| Formula | Space group | Method | Remark | Result |
|---|---|---|---|---|
| CoPt₂B₂ | R-3m | DFT-r2SCAN | - | largest atomic magnetic moment 1.19 μB; magnetization 0.00 T; abs(P(E_F)) 0.00 %; energetic preference for ferromagnetism over the lowest-lying alternative ordering -21 meV per magnetic atom |
| CmN | Fm-3m | DFT-r2SCAN | - | largest atomic magnetic moment 6.52 μB; magnetization 2.55 T; abs(P(E_F)) 53 %; energetic preference for ferromagnetism over the lowest-lying alternative ordering 14.9 meV per magnetic atom |
| Cs₃RbTaO₄ | Ima2 | r2SCAN+rVV10 | the magnetic order is undecided | largest atomic magnetic moment 0.02 μB; magnetization 0.02 T; abs(P(E_F)) 25 % |
| MnZn₅In₁₁AlSn₆Sb₂₄ | P1 | r2SCAN+rVV10 | - | largest atomic magnetic moment 4.24 μB; magnetization 0.00 T; energetic preference for ferromagnetism over the lowest-lying alternative ordering -2 meV per magnetic atom |
| Ni₂Pt | Cmcm | DFT-r2SCAN | - | largest atomic magnetic moment 0.92 μB; magnetization 0.63 T; abs(P(E_F)) 77 %; energetic preference for ferromagnetism over the lowest-lying alternative ordering 43 meV per magnetic atom |
| Na₄LiCu₅O₆F₂ | P2₁/m | DFT-r2SCAN | the magnetic order is undecided | largest atomic magnetic moment 0.60 μB; magnetization 0.11 T; abs(P(E_F)) 76 %; energetic preference for ferromagnetism over the lowest-lying alternative ordering -1 meV per magnetic atom |
| Co₂Mn₃O₉ | P-1 | r2SCAN+U | - | largest atomic magnetic moment 2.58 μB; magnetization 0.00 T; energetic preference for ferromagnetism over the lowest-lying alternative ordering -19 meV per magnetic atom |
| RhIrSi₂ | P2₁/m | DFT-r2SCAN | - | largest atomic magnetic moment 0.15 μB; magnetization 0.00 T; abs(P(E_F)) 0.00 %; energetic preference for ferromagnetism over the lowest-lying alternative ordering -6 meV per magnetic atom |